Simulation summary

| formula | space group | case | method | remark | ionisation energy [eV] |
|---|---|---|---|---|---|
| VPt3S3Se5 | Cm | sheet, 2 layers | r2SCAN meta-GGA | doubtful | 5.51 |